Computed values

| Formula | Symmetry | System | Theory | Remark | Result |
|---|---|---|---|---|---|
| Mg₂TiO₄ | P4₁22 | (110) surface, a half-occupied layer of Mg termination above MgTiO₃ | r2SCAN | - | occupied surface-state energy relative to the VBM 0.33 eV; direction-averaged surface stress (tensile positive) 0.7 N/m |
| Cr₂N | P3̄1m | (101̄0) surface, Cr₂N termination above Cr₂N and Cr₂N | r2SCAN | - | site-projected magnetic moment of the outermost Cr atoms 2.61 Bohr magnetons |
| Li2B6O9F2 | Cc | O on F's site, site 4a at 0.27 0.36 0.15 | r²SCAN with HSE06 band edges | further charges may be stable | number of unpaired electrons per defect of charge 0 1; number of unpaired electrons per defect of charge -1 0.00 |
| α-GaN | - | nearest-neighbor Li_{Ga}–Sn_{Ga} pair | HSE06 | - | pairing energy (energy cost of separating the pair) for Li_{Ga}[0] + Sn_{Ga}[+1] ⇌ (Li_{Ga}-Sn_{Ga})[+1] 0.32 eV; pairing energy (energy cost of separating the pair) for Li_{Ga}[−1] + Sn_{Ga}[+1] ⇌ (Li_{Ga}-Sn_{Ga})[0] 0.64 eV; pairing energy (energy cost of separating the pair) for Li_{Ga}[−2] + Sn_{Ga}[+1] ⇌ (Li_{Ga}-Sn_{Ga})[−1] 1.00 eV |